DFT results

orthorhombic Cu₂ZnSiS₄ (space group Pmn2₁), I-on-S substitution (I_S) (site 2 of 3), 1 in 16
functional: r²SCAN
total spin moment per cell: 1 μB
maximum spin magnetic moment on a single atom: 0.251 μB

SrMnCr2O8 (space group P-3), W substituting for Cr, 1 in 6
functional: r²SCAN
remark: not the ground state
total spin moment per cell: 15 μB
maximum spin magnetic moment on a single atom: 4.104 μB